First-principles data

Y₂AsTe (R3̄m)
functional: PBEsol
remark: doubtful
average DOS within approximately ±0.2 eV of the Fermi level: 0.371 states/eV per atom
mean Fermi speed: 6.215 10⁵ m/s

Zr₂PdSi₂ (P4/mbm)
functional: LDA
remark: doubtful: it includes the strain energy of another functional's geometry
formation energy per atom: -1.0 eV per atom

FeSnPb (Ima2), AFM, alternating (110) planes
functional: rMS-RPBEl
average DOS within approximately ±0.4 eV of the Fermi level: 0.717 states/eV per atom
largest local magnetic moment (spin contribution): 2.559 μ_B

PdNi3Ge2 (P4mm)
functional: WC
average DOS within approximately ±0.2 eV of the Fermi level: 0.214 states/eV per atom

PbNiC₂O₆ (R3̄m)
functional: SevenNet-l3i5 (machine-learned potential)
mean atomic volume: 12 Å³ per atom

Mn₄Co₃Ni (I4/mmm)
functional: rVV10
average DOS within approximately ±0.2 eV of the Fermi level: 0.830 states/eV per atom
spin polarization near the Fermi level: 73.27 %
GH: 96.47 GPa
VRH Young's modulus: 246.2 GPa
C11: 322.4 GPa
C12: 92.91 GPa

C2H9N4O4Bi (Cc)
functional: SevenNet-0+D3(BJ) (machine-learned potential)
formation energy per atom: -0.7 eV per atom

Ti₂InN (R3̄m)
functional: r²SCAN+rVV10
average DOS within approximately ±0.2 eV of the Fermi level: 0.555 states/eV per atom
mean Fermi speed: 2.734 10⁵ m/s